When KCuH<sub>2</sub> in I-42d is calculated with DFT-PBEsol, the calculated band gap is 2.3 eV.
We ran DFT (r2SCAN) on Si4CSn2Ge in Cm and found that its calculated band gap is 0.0 eV.
When MoSn5 in I4/mcm is calculated with HSEsol, the calculated band gap is 0.0 eV.
We ran sX-LDA on an InAlBi<sub>2</sub>(110) slab in I-42d (9.3 Å film) and found that its calculated band gap is 0.6 eV.
We ran DFT (r2SCAN) on Nb<sub>2</sub>RuTe<sub>4</sub> in C2/m and found that its calculated band gap is 0.0 eV.
When a Mg<sub>2</sub>CdZnTe<sub>4</sub>(11-20) slab in R3m (9.0 Å film) is calculated with DFT (r2SCAN), the calculated band gap is 2.5 eV.
We ran hybrid DFT (HSE06) on the (100) surface of Mg2Zn3S4Se in I-4m2 (3.9 Å film) and found that its calculated band gap is 3.8 eV.
We ran hybrid DFT (HSE06) on SnSi<sub>2</sub>Ge<sub>3</sub>C<sub>2</sub> in Pmm2 and found that its calculated band gap is 0.0 eV.
Experimentally, Na2ZnSnS4 (tetragonal, I-4) has a band gap of 3.1 eV. We ran hybrid DFT (HSE06) on Na<sub>2</sub>ZnSnS<sub>4</sub> in I-42m and found that its calculated band gap is 2.6 eV.
When PuBi in Fm-3m is calculated with hybrid DFT (HSE06) (remark: not the ground state), the calculated band gap is 0.0 eV.
We ran HISS on a BaIn<sub>2</sub>Te<sub>4</sub>(100) slab in I422 (16.9 Å film) and found that its calculated band gap is 2.1 eV.
When a SrMnZrN<sub>3</sub>(010) slab in P2<sub>1</sub>/m (9.9 Å film) is calculated with hybrid DFT (HSE06), the calculated band gap is 0.8 eV.